First-principles data

Task: estimate the r2SCAN result for Rb4C5O10 (space group P2/m).
Answer: theoretical density 3.01 g cm⁻³ and atomization energy per atom 5.25 eV atom⁻¹

Task: estimate the r2SCAN result for Be4ZnO5 (space group I-4).
Answer: heat of formation -2.65 eV atom⁻¹

Q: What does r2SCAN+rVV10 give for NbTiCs2Se6 (space group Cm)?
A: The V/N is 29.7 A^3/atom.

Q: What does r2SCAN+rVV10 with independent particles and HSE06's gap, where absorption reaches 1 per μm give for ordered ZrSe2.25S0.75 (space group Pm) (gap: HSE06, wavelength: 589, thickness: 500) (remark: by direct transitions alone, 0.37 eV above the indirect gap)?
A: The optical absorption edge taken at α = 1 μm⁻¹ is 1.65 eV.

Q: What does r2SCAN give for orthorhombic CaCl2 (space group Pnnm)?
A: The bulk modulus is 24 GPa.

Task: estimate the PBE0 result for cubic calcium zirconium hexafluoride (space group Fm-3m).
Answer: heat of formation -4.04 eV atom⁻¹

Q: What does HSE06 give for NbCaF7 (space group Pmmn)?
A: The heat of formation is -3.56 eV atom⁻¹.

Task: estimate the r2SCAN+rVV10 result for AuCs2Br (space group Fm-3m).
Answer: net magnetic moment μ 0.00 Bohr magnetons per atom

Q: What does r2SCAN give for AgBiCl6 (space group R-3)?
A: The theoretical density is 4.06 g cm⁻³, the energy relative to competing phases is 96 meV/atom and the atomization energy per atom is 2.31 eV atom⁻¹.

Q: What does PBE give for RhOs4Ta4 (space group P4/mmm)?
A: The V/N is 16.0 A^3/atom.

Task: estimate the PBE result for SrIr2B2 (space group Fddd).
Answer: G 67 GPa and E-modulus 178 GPa

Q: What does r2SCAN give for Cu2KGeTe4 (space group I-42m)?
A: The net magnetic moment μ is 0.00 Bohr magnetons per atom.

Task: estimate the r2SCAN+U result for Li2Fe3SbO8 (space group P63mc).
Answer: net magnetic moment μ 0.00 Bohr magnetons per atom

Q: What does r2SCAN give for MoBaRa2O6 (space group I4/m)?
A: The heat of formation is -2.73 eV atom⁻¹.

Q: What does rev-vdW-DF2 give for RbIO4 (space group I41/a)?
A: The theoretical density is 4.02 g cm⁻³ and the energy relative to competing phases is 119 meV/atom.
Measurements on it find a density of 3.918 g/cm³ (tetragonal H0_4).

Q: What does r2SCAN+U, with Eu²⁺ and U = 5 eV give for EuPF6Cl (space group P6_3/mmc)?
A: The r2SCAN+U energy of the lowest unoccupied 4f state is 12.8 eV and the uppermost filled 4f level position calculated with r2SCAN + Hubbard U is 1.9 eV.

Task: estimate the r2SCAN result for FeLaCaAs4 (space group Fmm2).
Answer: heat of formation -0.85 eV atom⁻¹

Task: estimate the r2SCAN result for PtThH6 (space group P-6).
Answer: V/N 8.9 A^3/atom

Q: What does r2SCAN+rVV10 give for CaHgO2 (space group R-3m)?
A: The energy relative to competing phases is -90 meV/atom.

Task: estimate the HSE06 result for CrLi2KF6 (space group P4mm).
Answer: redshift of the HSE06 gap Eg upon FM alignment of the moments 0.92 eV and HSE06 energy gap of the FM spin configuration 4.05 eV

Q: What does r2SCAN give for AcRa2SbO6 (space group R-3)?
A: The theoretical density is 8.60 g cm⁻³, the energy relative to competing phases is -69 meV/atom and the atomization energy per atom is 5.37 eV atom⁻¹.

Task: estimate the HSE06 result for InLiCs2F6 (space group R-3m).
Answer: calculated band gap 7.71 eV

Q: What does r2SCAN+rVV10 give for K2Si5S11 (space group P1)?
A: The net magnetic moment μ is 0.00 Bohr magnetons per atom.

Task: estimate the HSEsol result for Ta4Ba5S15 (space group R-3m).
Answer: heat of formation -1.66 eV atom⁻¹

Q: What does LDA against the same structure give for Sr(OH)2·H2O (space group Pm) (compare: structure)?
A: The LDA energy above the lower-energy polymorph in the trial report is 30 meV/atom.

Task: estimate the PBE result for CrGeP2 (space group I-42d).
Answer: V/N 20.2 A^3/atom

Task: estimate the r2SCAN+U result for Fe3MnLi4O8 (space group C2/m).
Answer: theoretical density 4.29 g cm⁻³ and energy relative to competing phases 33 meV/atom

Q: What does r2SCAN give for RuMn3La2Si4 (space group C2/m)?
A: The heat of formation is -0.69 eV atom⁻¹.

Task: estimate the HSEsol result for LuCsGeO4 (space group Pnma).
Answer: net magnetic moment μ 0.00 Bohr magnetons per atom

Q: What does r2SCAN give for NaFe2O2N (space group P21)?
A: The net magnetic moment μ is 0.00 Bohr magnetons per atom.

Q: What does r2SCAN give for Co4Mn3Ti (space group Im-3m)?
A: The V/N is 12.0 A^3/atom.

Task: estimate the PBE result for calcium diazide (space group Fddd).
Answer: net magnetic moment μ 0.00 Bohr magnetons per atom